DFT (PBEsol) gives monoclinic intermetallic FeHg13 (C2/m, no. 12) a d_avg (Hg site to first-shell neighbours) of 3.273 angstrom.